First-principles data

compound  space group  case  method  remark  result
RuCo₂Ag  P3m1, #156  -  PBEsol+SOC  -  mean density of states in a window of roughly ±0.2 eV centred on E_F 0.983 states/eV per atom; largest atomic spin magnetic moment 1.711 Bohr magnetons; max. abs. orbital moment on a single atom 0.104 Bohr magnetons
Zr₃Pt  Pm-3n, #223  -  HSE  doubtful: the average over energy may be far from the value at the Fermi level itself, and can even change the other way  mean density of states in a window of roughly ±0.2 eV centred on E_F 0.855 states/eV per atom
FeCuAl  P4/nmm, #129  -  GGA-PBEsol  -  mean density of states in a window of roughly ±0.2 eV centred on E_F 0.478 states/eV per atom; spin polarization around the Fermi energy -6.66 %; largest atomic spin magnetic moment 1.935 Bohr magnetons
Al₂In₂PAs₃  C2/m, #12  -  GGA-PBEsol  -  mean density of states in a window of roughly ±0.2 eV centred on E_F 0.422 states/eV per atom
L12 TiRh₃  -  uniaxially strained by -1.5% along [111]  MS2  -  mean density of states in a window of roughly ±0.2 eV centred on E_F 0.764 states/eV per atom; Fermi velocity averaged over the Fermi surface 4.474 10⁵ m/s
TiPtAg  P4/nmm, #129  -  r²SCAN  -  mean density of states in a window of roughly ±0.2 eV centred on E_F 0.415 states/eV per atom; directionally averaged bare plasma frequency 3.818 eV; ab-plane unscreened plasma frequency 4.137 eV; c-axis Drude plasma frequency 3.085 eV; bulk resistivity × MFP, directional mean 16.48 10⁻¹⁶ Ω m²; basal-plane resistivity scaling figure of merit (ρ_0λ) 14.30 10⁻¹⁶ Ω m²
ZnMoN₂  P6₃mc, #186  -  LDA  -  mean density of states in a window of roughly ±0.2 eV centred on E_F 0.030 states/eV per atom
Ti  P6/mmm, #191  -  LDA  doubtful: the average over energy may be far from the value at the Fermi level itself, and can even change the other way  mean density of states in a window of roughly ±0.2 eV centred on E_F 0.993 states/eV per atom
V3Ga  Pm-3n  on the lattice of Nb3Ga  GGA-PBEsol  -  mean density of states in a window of roughly ±0.2 eV centred on E_F 1.607 states/eV per atom; spin polarization around the Fermi energy -35.74 %; largest atomic spin magnetic moment 0.513 Bohr magnetons
Sc₃FeO  Pm-3m, #221  -1.5% (111) biaxial strain  WC  -  mean density of states in a window of roughly ±0.2 eV centred on E_F 1.159 states/eV per atom; spin polarization around the Fermi energy 17.61 %; largest atomic spin magnetic moment 2.296 Bohr magnetons
AgCu₂Bi  Pmmn, #59  at the lattice parameters of InCu₂Bi  N12  -  mean density of states in a window of roughly ±0.2 eV centred on E_F 0.431 states/eV per atom
Cr₂FeAl  Pmmm, #47  +2.4% (001) biaxial strain  GGA-PBEsol  doubtful  mean density of states in a window of roughly ±0.2 eV centred on E_F 0.869 states/eV per atom; Fermi velocity averaged over the Fermi surface 2.270 10⁵ m/s; spin polarization around the Fermi energy -69.51 %; largest atomic spin magnetic moment 1.454 Bohr magnetons; E(ε) − E(0) 14.92 meV/atom; average in-plane stress (tensile positive) 8.230 GPa